At the HSE06 level, ReW₃O₁₂ (rhenium tungsten oxide) (Im3̄m, #229) shows a calculated energy gap of 0.00 eV.

At the HISS level, PbSnSeTe (Amm2, #38) shows a calculated energy gap of 0.38 eV.

According to HSE06@PBE, Lu2AlNbO7 (Cm) (+1.6% biaxial strain in the (001) plane) has a calculated energy gap of 6.03 eV.

At the optB88-vdW level, the Ag-Co-Ni compound AgCo₄Ni₃ (P3m1, #156) ((0001) in-plane biaxial strain of -2.25%) shows a calculated energy gap of 0.00 eV.

According to HSE06, InGa3Al2N6 (C222) (-1% biaxial strain in the (001) plane) has a calculated energy gap of 3.08 eV.

At the r2SCAN level, ZrNb₂SiC₄ (R3m, #160) shows a calculated energy gap of 0.00 eV.

According to GW (G0W0 from HSE06), In5AlGa2PAs7 (Pm) (-3% biaxial strain in the (100) plane) has a calculated energy gap of 0.92 eV.

At the HSE06 level, La2Ru2CPb2 (C2/m) shows a calculated energy gap of 0.00 eV.

According to AM05, Cd₄S₂SeTe (P3m1, #156) (ε_[0001] = -3%, uniaxial) has a calculated energy gap of 0.16 eV.

According to mBEEF, the Mg-Zr-Pd compound MgZrPd₂ (Cmmm, #65) has a calculated energy gap of 0.00 eV.

At the HSE06+D3(BJ) level, C₂₀H₁₂N₄S₄ (C2/c, #15) (remark: doubtful: the cell isn't fully relaxed) shows a calculated energy gap of 1.92 eV.

According to r2SCAN, the Ti-Co-Cu compound TiCoCu (P4/nmm, #129) has a calculated energy gap of 0.00 eV.

According to PBEsol, Ba₂CoAuN (barium cobalt gold nitride) (P4/mmm, #123) ((001) in-plane biaxial strain of -1%) has a calculated energy gap of 0.00 eV.

At the HSE06+D3 level, C₄H₈I₄Sn (P4̄2₁c, #114) ((110) in-plane biaxial strain of +1%) shows a calculated energy gap of 4.24 eV.

According to LDA, InNbS3 (P21/m) (-1% biaxial strain in the (100) plane) has a calculated energy gap of 0.00 eV.

According to HSE06+D3, C₄H₁₂Br₄FeP (F4̄3m, #216) ((001) in-plane biaxial strain of +2%) has a calculated energy gap of 3.23 eV.